Simulation summary

1. CaSnAs<sub>2</sub> in I-42d, no. 122: AK13 CBM effective mass 0.75 m0
2. Ta<sub>3</sub>ZrVN<sub>5</sub> in P3m1, no. 156, on the lattice of Ta3NbVN5: HSE06 calculated VBM–CBM gap 0.00 eV